Calculated properties

At the r2SCAN level, Ba2MnTiO6 in R-3m shows a ΔEf of -3.0 eV/atom.
At the PBE level, Sm2Ti2O5S2 in I4/mmm shows a ΔEf of -2.9 eV/atom.
At the HSE06 level, K2Si4S9 in P1 shows a theoretical energy band gap of 3.6 eV.
According to r2SCAN, Ti5Mo5Ge2B4 in I4 has a net magnetization of 0.0 μB per atom.
At the r2SCAN+rVV10 level, ZrOsSe in F-43m shows a rigidity modulus of 56 GPa and a modulus of elasticity in tension of 152 GPa.
At the r2SCAN level, CeCuP in P6_3/mmc shows a ρ_calc of 6.78 g/cm^3, a formation energy ΔEcp relative to the most competing phases of 96 meV/atom, an energy of cohesion of 4.83 eV/atom and a DOS at the Fermi level of 0.90 per eV per atom.
According to PBE, Hf6O9N2 in P1 has a ρ_calc of 9.68 g/cm^3 and an energy of cohesion of 7.58 eV/atom.
According to r2SCAN, Pd2SbSe3 in P2_1 has a bulk modulus B of 88 GPa.
At the PBE level, VMnH6 in F-43m shows a ρ_calc of 3.86 g/cm^3 and an energy of cohesion of 2.78 eV/atom.
According to r2SCAN, GdScCl6 in R-3 has a bulk modulus B of 20 GPa.
At the r2SCAN level, ZrCdAs2 in P-4m2 shows an atomic volume of 28 A^3/atom.
According to r2SCAN, Sr4Mn2O7 in C2/m has a ΔEf of -2.8 eV/atom.
According to r2SCAN+rVV10, Cs3PdSb in Cmcm has a largest atomic magnetic moment of 0.02 Bohr magnetons, a magnetization of 0.02 T and a spin polarization ratio at the Fermi energy (absolute value) of 48 %.
At the r2SCAN+rVV10 level, La2Ru2Be3 in P-3m1 shows a ρ_calc of 6.26 g/cm^3, an energy of cohesion of 4.76 eV/atom and a DOS at the Fermi level of 0.524 per eV per atom.
According to r2SCAN, CsHg2I4Br in I222 (ISPIN = 1) has a ρ_calc of 3.79 g/cm^3 and an energy of cohesion of 1.72 eV/atom.
At the r2SCAN+rVV10 level, CsHg4Cl5 in P4/nmm shows a net magnetization of 0.0 μB per atom.
According to r2SCAN+rVV10, Mo2Ir in Cmcm has a ΔEf of -0.1 eV/atom.
At the r2SCAN level, Li9Mg3Ir4 in P-43m (ISPIN = 1) shows an atomic volume of 14 A^3/atom.
According to HSE06, hexagonal Rb3Bi in P6_3/mmc has a theoretical energy band gap of 0.3 eV.
According to r2SCAN, MgFeBeH6 in P4/n has an atomic volume of 6 A^3/atom.
At the PBE level, Lu2CdO4 in Fd-3m shows an atomic volume of 15 A^3/atom.
According to PBE, perovskite BaZrS3 in Pnma has a ρ_calc of 4.27 g/cm^3, a formation energy ΔEcp relative to the most competing phases of -18 meV/atom and an energy of cohesion of 5.31 eV/atom.
At the r2SCAN+rVV10 level, CuCl2 in C2/c shows a ρ_calc of 3.66 g/cm^3 and an energy of cohesion of 3.02 eV/atom. Experimentally, CuCl2 (C2/m) has a cohesive energy of 2.85 eV per atom (heats of formation). Experimentally, CuCl2 (monoclinic, C2/m) has a density of 3.4 g/cm³ (298 K).
At the DD-RSH-CAM with spin-orbit coupling level, SrHgSiS4 in I-4 shows a theoretical energy band gap of 2.9 eV.
According to r2SCAN+D4, NSOF5 in P-1 has an atomic volume of 14 A^3/atom.
According to r2SCAN, norsethite BaMg(CO3)2 in R-3m has a net magnetization of 0.0 μB per atom.
At the PBE level, RbLi3Br4 in Pmn21 shows a ρ_calc of 2.84 g/cm^3, a formation energy ΔEcp relative to the most competing phases of 34 meV/atom and an energy of cohesion of 2.98 eV/atom.
At the PBE level, SnTe2S6 in P-31m shows a ΔEf of -0.1 eV/atom.
According to r2SCAN+U, NiAl2GeO6 in R3 has a ρ_calc of 5.18 g/cm^3.
At the r2SCAN level, Re2Co2BeSi in Cmcm shows a bulk modulus B of 317 GPa.
According to r2SCAN, Gd2OsO7 in P2_1 has an atomic volume of 15 A^3/atom.
At the r2SCAN level, MnCuAu in Pnma shows a largest atomic magnetic moment of 3.99 Bohr magnetons, a magnetization of 1.08 T, a spin polarization ratio at the Fermi energy (absolute value) of 7 % and an energy of the lowest non-ferromagnetic order relative to the ferromagnetic state of 28 meV per magnetic atom.